- OsRuAl4 [Pmc2_1, orthorhombic], 1 + 1 superlattice: PET-MAD-S 1.6 (machine-learned potential) G_VRH 102.8 GPa, E_Hill 256.0 GPa, highest Γ-point phonon frequency of the simulation cell 443.2 cm⁻¹, Poisson's ratio (Voigt–Reuss–Hill average) 0.245, longitudinal sound velocity vl (polycrystalline) 6.194 km s⁻¹, aggregate shear-wave velocity VS 3.600 km s⁻¹
- Pd6SeS [C2/m, monoclinic], 2 + 2 superlattice: PET-MAD-S 1.6 (machine-learned potential) G_VRH 27.42 GPa, E_Hill 75.83 GPa, Poisson's ratio (Voigt–Reuss–Hill average) 0.383, longitudinal sound velocity vl (polycrystalline) 3.884 km s⁻¹, aggregate shear-wave velocity VS 1.692 km s⁻¹, elastic Debye temperature θD 224.6 K